Calculated properties

Within r2SCAN, BiCu2BS4 (I-42m) is found to have a volume of 18.1 Å³/atom. Within r²SCAN+U, Ni₂(PO₄)Cl (I4₁/amd) is found to have a largest atomic moment of 1.67 μB, a magnetisation of 0.00 T and a lead of parallel spins over the best other order of -17.3 meV per magnetic atom. HgAu₂S₂ (Cmce) was studied in r²SCAN+rVV10, where its theoretical band gap equals 1.96 eV. GeAsTe (R3̄m) was studied in r²SCANh, where its density equals 5.77 g/cm³. CsMgAlF6 (F-43m) was studied in HSE06, where its theoretical band gap equals 8.51 eV. Cs₂CdTcCl₆ (Fm3̄m) was studied in r2SCAN, where its volume equals 29.4 Å³/atom. PtS₂Cl₆ (P1̄) was studied in HSE06 with spin-orbit coupling, where its excess of the least direct gap over the band gap by HSE06 with spin-orbit coupling equals 0.00 eV and its narrowing of HSE06's band gap by spin-orbit coupling equals 0.14 eV. Within r²SCAN+U, La₂NiGeO₆ (R3̄) is found to have an energy of formation of -2.82 eV/atom. Rb4OI2 (I4/mmm) was studied in r2SCAN, where its net moment equals 0.00 μB/atom. Within r²SCAN+rVV10, cesium metaphosphate (P2₁) is found to have a theoretical band gap of 5.86 eV. Within r²SCAN+U, MnNbO₄ (Pc) is found to have a density of 5.15 g/cm³. In the lab, MnNbO4 (rutile, P42/mnm) shows a density of 5.02 g/cm³ (293 K, pycnometry). K4PdSe5 (Pmma) was studied in HSE06, where its theoretical band gap equals 1.38 eV. orthorhombic cesium tin tribromide (Pnma) was studied in r2SCAN, where its volume equals 39.1 Å³/atom. Cs₅Rb₂Ni₂F₁₁ (I4/mmm) was studied in r2SCAN, where its largest atomic moment equals 1.69 μB, its magnetisation equals 0.00 T and its lead of parallel spins over the best other order equals -62 meV per magnetic atom. PbMnF₄ (Cmc2₁) was studied in PBE, where its volume equals 15.7 Å³/atom. Within HSE06, CdZnS₂ (P4̄m2) is found to have a theoretical band gap of 2.59 eV.